Computed values

compound, case, functional, remark, result
an isolated pair of neutral Cr and Re atoms, "lowest electronic state found, head-on collision, by centre-of-mass energy", scalar-relativistic Hartree-Fock, not checked against measurements, distance of closest approach r_0 at E = 300 eV 0.844 angstrom; distance of closest approach r_0 at E = 1000 eV 0.634 angstrom; distance of closest approach r_0 at E = 3000 eV 0.4568 angstrom
pair of neutral P and Os atoms in vacuum, "head-on impact, CM-frame energies, lowest electronic state obtained", scalar-relativistic ωB97M-V, "not checked against measurements; lacks spin-orbit coupling, which matters here", distance of closest approach r_0 at E = 1 eV 1.627 angstrom; distance of closest approach r_0 at E = 3 eV 1.575 angstrom; distance of closest approach r_0 at E = 10 eV 1.457 angstrom; distance of closest approach r_0 at E = 30 eV 1.282 angstrom; distance of closest approach r_0 at E = 100 eV 1.038 angstrom; distance of closest approach r_0 at E = 300 eV 0.811 angstrom
pair of neutral Co and Pb atoms in vacuum, "head-on impact, CM-frame energies, lowest electronic state obtained", scalar-relativistic PBE0, not checked against measurements, distance of closest approach r_0 at E = 300 eV 0.898 angstrom; distance of closest approach r_0 at E = 1000 eV 0.664 angstrom; distance of closest approach r_0 at E = 3000 eV 0.4862 angstrom
an isolated pair of neutral Se and Ta atoms, "lowest electronic state found, head-on collision, by centre-of-mass energy", scalar-relativistic MP2, not checked against measurements, distance of closest approach r_0 at E = 1000 eV 0.670 angstrom
pair of neutral K and Ru atoms in vacuum, "head-on impact, CM-frame energies, lowest electronic state obtained", scalar-relativistic r2SCAN, not checked against measurements, distance of closest approach r_0 at E = 1000 eV 0.571 angstrom; distance of closest approach r_0 at E = 3000 eV 0.3905 angstrom
an isolated pair of neutral Ge and I atoms, "lowest electronic state found, head-on collision, by centre-of-mass energy", scalar-relativistic MP2, not checked against measurements, distance of closest approach r_0 at E = 1 eV 1.923 angstrom; distance of closest approach r_0 at E = 3 eV 1.843 angstrom; distance of closest approach r_0 at E = 10 eV 1.670 angstrom; distance of closest approach r_0 at E = 30 eV 1.441 angstrom; distance of closest approach r_0 at E = 100 eV 1.150 angstrom; distance of closest approach r_0 at E = 300 eV 0.904 angstrom
pair of neutral Br and Pd atoms in vacuum, "head-on impact, CM-frame energies, lowest electronic state obtained", scalar-relativistic PBE0, not checked against measurements, distance of closest approach r_0 at E = 1 eV 1.828 angstrom; distance of closest approach r_0 at E = 3 eV 1.744 angstrom; distance of closest approach r_0 at E = 10 eV 1.580 angstrom; distance of closest approach r_0 at E = 30 eV 1.373 angstrom; distance of closest approach r_0 at E = 100 eV 1.122 angstrom; distance of closest approach r_0 at E = 300 eV 0.896 angstrom
pair of neutral Nb and Rh atoms in vacuum, "head-on impact, CM-frame energies, lowest electronic state obtained", scalar-relativistic ωB97M-V, not checked against measurements, distance of closest approach r_0 at E = 1 eV 1.658 angstrom; distance of closest approach r_0 at E = 3 eV 1.609 angstrom; distance of closest approach r_0 at E = 10 eV 1.496 angstrom; distance of closest approach r_0 at E = 30 eV 1.335 angstrom; distance of closest approach r_0 at E = 100 eV 1.116 angstrom; distance of closest approach r_0 at E = 300 eV 0.905 angstrom